We ran transition-state theory with Eckart tunneling on ωB97M-V//ωB97X-D3(BJ) on the gas-phase abstraction Ir(MeCp)(cod) + CH3 → Ir(cyclo[CH2CH2CHCHCH2CHCHCH])(MeCp) + CH4 (cod: 1,5-cyclooctadiene) (remark: not checked against measurements) and found that its log10(k∞/cm³ molecule⁻¹ s⁻¹) at 100 °C is -17.9, its log10(k∞/cm³ molecule⁻¹ s⁻¹) at 200 °C is -17.0, its log10(k∞/cm³ molecule⁻¹ s⁻¹) at 300 °C is -16.4 and its log10(k∞/cm³ molecule⁻¹ s⁻¹) at 400 °C is -15.9. We ran PBEsol on r2SCAN geometries on the Ta_Si defect in titanium silicide (TiSi₂) (Fddd, #70) (remark: not checked against measurements) and found that its dissolution energy of Ta with elemental bulk Ta and Si as reference states is 1.78 eV. When the reaction Mo(CO)6 → Mo(CO)5* + CO at a full inhibitor layer of bis(dimethylamino)dimethylsilane (bound by SiMe2(NMe2)2 + H* → SiC4H12N* + C2H7N; 2.1 per nm²), less one molecule per cell, on amorphous SiO₂ with 4.1 OH/nm² (1.45 nm² cell) is calculated with ωB97M-V//r2SCAN+rVV10 (remark: not checked against measurements; one patch of a glass that a learned potential made; the reference layer relaxed to a lower form; the slab has a lower form), the ETS relative to the separated reactants is 0.65 eV, the barrier height measured from the adsorbed state is 1.30 eV, the ΔE‡ shift of the TS level by the inhibitor (inhibited − uninhibited, best site on each) is 0.43 eV, the final-state energy with products adsorbed, relative to reactants at infinite separation is 0.45 eV and the reaction energy from the separated reactants to the separated products is 0.65 eV. When the gas-phase reaction [MoH5]2 → 2 MoH5 is calculated with ωB97M-V//PBE0-D3(BJ) (remark: not checked against measurements; unsure, as CCSD(T) disagrees), the enthalpy change of dissociation at 298 K is 287.1 kJ mol⁻¹, the free energy change ΔG for the reaction at 298 K, 1 bar is 229 kJ mol⁻¹, the free energy change ΔG for the reaction at 500 K, 1 bar is 191 kJ mol⁻¹ and the free energy change ΔG for the reaction at 700 K, 1 bar is 153 kJ mol⁻¹. When a free-standing (100) film of 8 cation layers cut from anatase (I41/amd) TiO2 (2×1 cell, with 4 HCl taken up on each face per 72 Å² cell) is calculated with LDA on r2SCAN+rVV10 geometries (remark: not checked against measurements; these methods wrongly put other TiO2 phases below rutile), the E − E(bulk P42/mnm rutile + free HCl) at 0 K is -125.1 meV per cation and the E_bulk(parent crystal) − E_bulk(rutile, P42/mnm) is -35.8 meV per cation. We ran rev-vdW-DF2//r2SCAN+rVV10 on the reaction [C5H6O2]H* + HfCl4 → [C5H6O2]HfCl3* + HCl at a full inhibitor layer of acetylacetone (enol) (bound by Hacac → C5H7O2* + ½ H2; 2.5 per nm²) on clean Ru(0001) surface (1.57 nm² cell) (remark: not checked against measurements) and found that its ETS relative to the separated reactants is 0.31 eV, its barrier height measured from the adsorbed state is 1.30 eV and its reaction energy from the separated reactants to the separated products is -0.48 eV. When the gas-phase dissociation PH2(OEt)⁺ → PH(OEt) + H⁺ is calculated with ωB97M-V//ωB97X-D3(BJ) (remark: not checked against measurements), the dissociation energy (T = 0 K) is 8.01 eV. When O-deficient, Ca-doped monoclinic Hf₀.₅Zr₀.₅O₂ (P21/c), 3.12% of cation sites holding Ca and 1.56% of O sites empty for charge neutrality (clamped to the polar phase's (111) plane at +2% biaxial strain, in its own lowest orientation, one quasi-random Zr16Hf15CaO63 cell) is calculated with r2SCAN+rVV10 (remark: not checked against measurements), the mean static dielectric constant at fixed strain is 19.5, the clamped out-of-plane static dielectric constant, long axis tilted ~55° and 2-fold axis ~55° from the film normal, the normal lying within the obtuse angle is 20.5, the ⟨ε∞⟩ is 4.81, the lowest principal low-frequency permittivity at constant strain, electronic plus ionic is 16.6, the middle principal static relative permittivity at fixed strain is 20.6 and the ε_max^S (static, largest principal value) is 21.3. When an isolated pair of neutral Be and Ta atoms (lowest electronic state found, relative to the separate atoms) is calculated with scalar-relativistic ωB97M-V (remark: not checked against measurements), the interatomic potential at 0.45 Å is 642.2 eV, the interatomic potential at 0.5 Å is 468.5 eV and the interatomic potential at 0.6 Å is 264.6 eV. When the gas-phase reaction Al(CH3CH(CH2)CH3)2(CH3O) → Al(CH3CH(CH2)CH3)(CH3CHCH2)(CH3O) + CH3 is calculated with a collision-limit estimate on r2SCAN-D4//PBE0-D3(BJ) with Lindemann falloff (remark: not checked against measurements), the lg(k_upper / s⁻¹) at 300 °C, 100 Pa of N₂ is -7.2. When the v_Ga-v_N complex in gallium nitride (GaN) (charge +3, spin 3/2, about Cs symmetry, nucleus: Ga with 4 N at 1.93 to 1.95 Å, 1.93 Å from the atom with the most spin, mean of 2 alike) is calculated with HSE (remark: a state with opposed spins is lower; the ground state is unsure; the isotropic part lacks core polarization), the isotropic hyperfine parameter a(⁶⁹Ga) is -37.5 MHz and the b(⁶⁹Ga) (axial hf term, A∥ = a + 2b) is -0.45 MHz. We ran r²SCAN on an O vacancy near the interfaces of HfO₂ over SiO₂ on Si(001) (1.6 Å into the amorphous HfO2 from interface 2, the first interface of SiO2 with HfO2, at a site bonded to 3 Hf) (remark: one site in one model; one charge is only metastable; the glass itself may hold the carrier; the defect moves or rebonds away from this site; a lower structure may be missing; the same calculation in HSE06 missed its lab check) and found that its Et − Ev (+2/+1), Si is 1.27 eV and its Et − Ev (+2/0), Si is 1.17 eV. When the Si_Sb defect in aluminum antimonide (AlSb) (charge -1, no free-carrier scattering, 1e20 defects/cm³, 300 K, relaxation-time approximation) is calculated with r2SCAN + T-matrix and Boltzmann transport (remark: this method missed its lab check on dopants that give free carriers; the defect's scattering is probably a little low), the cut-off frequency below which phonon modes account for 50% of the lattice heat conduction is 1.3 THz and the MFP at the 50% point of the phonon thermal conductivity accumulation function is 420 nm. When an O atom (neighbours Zn at 1.98 Å (which has 4 O), Zn at 2.03 Å (5 O), In at 2.15 Å (6 O), In at 2.23 Å (5 O); 2.99 Å from the defect) at interstitial H (charge -1; as H on metal; nearest metals Zn at 1.8 Å, In at 1.8 Å, Zn at 3.0 Å, Ga at 3.0 Å and In at 3.0 Å) in amorphous In-Ga-Zn oxide (In:Ga:Zn = 2:1:2) is calculated with r2SCAN ΔSCF (remark: not checked against measurements; a learned potential made the glass; usually not the lowest form at this charge; includes a lasting rearrangement of the glass; without the cell's charged background, about 0.2 eV higher per unit of positive charge), the O 1s BE shift vs. mean O BE of the defect-free film is -0.30 eV. When D022 Al3Ti (I4/mmm) is calculated with RPA@PBEsol//rev-vdW-DF2 (remark: not checked against measurements), the formation energy per atom is -0.41 eV/atom. In experiments on it, the formation enthalpy is -146.4 kJ/mol (DO22, 298 K). We ran ωB97M-V//ωB97X-D3(BJ) on gaseous WCl5(NH2) (name: amidopentachlorotungsten) (remark: not checked against measurements; far from the other functionals) and found that its vertical electron affinity is 3.75 eV, its EA (adiabatic) is 4.04 eV and its VDE (anion) is 4.23 eV. We ran r2SCAN-D4/SMD//B3LYP-D4 with no outer waters and a literature proton hydration energy on the acid ionization reaction HSO₄⁻(aq) ⇌ H⁺(aq) + SO₄²⁻(aq) (ligand, in any protonation state: sulfate) (remark: the same calculation in ωB97M-V/SMD missed its lab check; the method's mean absolute error on like measurements is 3.4 log units) and found that its pKa value at 25 °C is 8.5. We ran r²SCAN on the fcc Rh(111) junction with an N areal density of 7.1 × 10¹⁸ m⁻² between the two Rh leads (listed from the bottom up, close-packed rows parallel, the two leads twinned) (remark: an idealized interface) and found that its net Bader charge per unit area of the N is -5.6 e/nm². We ran r2SCAN-D4//ωB97X-D3(BJ) on the gas-phase dissociative ionization e⁻ + SiMe3(nPr) → SiMe3⁺ + nPr + 2 e⁻ (remark: not checked against measurements) and found that its thermochemical onset at 0 K is 9.73 eV. When the gas-phase protolysis MoO2Cl2 + CH3OH → MoO2(CH3O)Cl + HCl is calculated with ωB97X-D3(BJ), the change in entropy from reactants to products at 298 K and 1 bar is -4.1 J/(mol K) and the ΔZPE of reaction is -10.4 kJ mol⁻¹. We ran HSE on the N_C-v_Si complex in 4H-SiC (4H polytype, charge 0, spin 3/2, on the hexagonal site of C and the quasi-cubic site of Si, about Cs symmetry, nucleus: Si with 4 C at 1.84 to 1.89 Å, 1.84 Å from the atom with the most spin, mean of 2 alike) (remark: a state with opposed spins is lower; not HSE06's ground state) and found that its net spin within the atom's Voronoi cell is 0.009 electrons, its local s-channel spin population (PAW-sphere projection) is -0.004 electrons, its PAW-sphere p spin population of the atom is -0.009 electrons and its integrated d spin density inside the atomic PAW sphere is 0.012 electrons. We ran r2SCAN+rVV10 on tetragonal (P42/nmc) Hf0.5Zr0.5O2 with Al on 12.5% of the cation sites and compensating vacancies on 3.12% of the O sites (stress-free, one quasi-random Hf14Zr14Al4O62 cell) (remark: the tetragonal cell is distorted, and is tetragonal only on average) and found that its volume per cation site is 32.68 Å^3. We ran r2SCAN-D4//ωB97X-D3(BJ) on the gas-phase protolysis TaI5 + N2H4 → Ta(NH2NH)I4 + HI (remark: the same calculation in ωB97M-V missed its lab check on transition metals' reaction enthalpies) and found that its enthalpy of reaction at 298 K is -35.0 kJ mol⁻¹. When the electron-impact fragmentation of BF₂(NH₂) gas into the cation BF(NH₂)⁺ and the atomic anion F⁻ is calculated with PBE0-D3(BJ)//ωB97X-D3(BJ) (remark: not checked against measurements), the thermochemical onset at 0 K is 11.17 eV. When interstitial O in amorphous In-Zn oxide (In:Zn = 1:5) (at a site where it rests at charge 0 as a peroxide ion, with O bonded to Zn at 1.99 Å, Zn at 2.01 Å, Zn at 2.30 Å, and O bonded to Zn at 1.96 Å, Zn at 2.05 Å) is calculated with r²SCAN (remark: a learned potential made the glass; not checked against measurements, and a related check on crystals missed; a single hole may be bound too weakly; one site in one model; in a larger cell the conduction band may take its electrons), the (2-/1-) thermodynamic transition level below the conduction band edge is 0.35 eV and the (2-/1-) thermodynamic transition level above the valence band edge is 0.51 eV. When gaseous W(CO)(PH3) (name: carbonyl(phosphine)tungsten) is calculated with ωB97M-V//ωB97X-D3(BJ), the W 5d character of the orbital vacated on vertical ionization is 66 %, the O 2p character of the orbital vacated on vertical ionization is 16 %, the C 2p character of the orbital vacated on vertical ionization is 11 % and the RMS radius of the orbital vacated by vertical ionization is 1.7 Å. When diffusion of the interstitial H along the Σ5 (210)[001] symmetric tilt grain boundary in diamond-cubic Si (charge -1) is calculated with HSE (remark: not checked against measurements; no finite-size charge correction), the migration energy along [001] is 0.78 eV, the migration energy along [12̄0] is 1.02 eV and the lowest-direction migration energy relative to bulk is 0.32 eV. When Sn(NMe2)4 adsorbed on Mo(110), with half a layer of O in threefold hollows (2×1) (coverage 0.89 per nm², intact) is calculated with r2SCAN+rVV10, the shortest bond length between an N atom of the adsorbate and an Mo atom of the surface is 2.30 Å, the shortest bond length between an Sn atom of the adsorbate and an O atom of the surface is 2.25 Å, the largest change in d(Sn–N) from the free to the adsorbed molecule is 0.236 Å, the largest change in d(C–N) from the free to the adsorbed molecule is 0.032 Å and the largest change in d(C–H) from the free to the adsorbed molecule is -0.012 Å. When the ligand transfer F* + SiCl4 → Cl* + SiFCl3, which hands Cl to a top La atom (originally bonded to 9 F; already with 1 Cl in place of as many F) on (0001)-oriented LaF₃ surface (1.33 nm² cell) is calculated with ωB97M-V//r2SCAN+rVV10 (remark: not checked against measurements), the adsorption energy E_ads prior to reaction, with negative values for exothermic adsorption is -0.68 eV. When an O atom (bonded to 2 Ga and 1 Zn; 3.51 Å from the defect) at an O vacancy holding one H (charge -1; as H on metal; the missing O was bonded to 3 Ga; nearest metals Ga at 1.6 Å, Ga at 1.8 Å, Ga at 2.1 Å, Ga at 3.4 Å and Ga at 3.6 Å) in a-In–Ga–Zn–O with cation ratio In:Ga:Zn = 1:3:2 is calculated with HSE06 on r2SCAN geometries (remark: such values missed their lab check; a learned potential made the glass; metals trap two of the electrons, and in HSE06 such forms are almost never as stable as charge +1), the nuclear quadrupole coupling constant C_Q of ¹⁷O is 4.22 MHz. When a Zn atom (bonded to 4 O; 3.63 Å from the defect) at interstitial H (charge -1; as a hydroxyl; nearest metals Zn at 2.5 Å, Zn at 2.5 Å, Zn at 2.5 Å, Zn at 2.6 Å and Zn at 3.1 Å) in a-In–Ga–Zn–O with cation ratio In:Ga:Zn = 1:1:4 is calculated with LAK on r2SCAN geometries (remark: such values missed their lab check; a learned potential made the glass; metals trap two of the electrons, and in HSE06 such forms are almost never as stable as charge +1), the QCC C_Q for Zn-67 is -16.3 MHz. When the gas-phase reaction COF2 → CF2 + O is calculated with ωB97M(2)//PBE0-D3(BJ) (remark: not checked against measurements), the enthalpy of bond dissociation at 298 K is 658.9 kJ mol⁻¹.